| compound | case | functional | remark | Ga 2p chemical shift in binding energy, referenced to the average of all Ga sites in the defect-free film [eV] |
|---|---|---|---|---|
| non-crystalline InGaZnO4 | Ga atom (with a share of the trapped electrons; neighbours O at 1.85, 1.86 and 1.93 Å; nearest metal In at 2.73 Å; 1.71 Å from the defect) at an O vacancy (charge 0; the missing O was bonded to 2 In and 1 Ga; nearest metals In at 1.4 Å, Ga at 1.7 Å, In at 2.2 Å, Ga at 3.7 Å and Ga at 3.7 Å) | LAK ΔSCF on r²SCAN geometries | not checked against measurements; a learned potential made the glass | -0.05 |